1. monoclinic AlB<sub>5</sub>O (C2/m): r2SCAN computed band gap E<sub>g</sub> 0.89 eV
2. CoFeNi, (001) thin film, roughly 12 angstroms thick, using the ordered phase's crystallographic axes, outermost iron atoms replaced by molybdenum: BLYP computed band gap E<sub>g</sub> 0.00 eV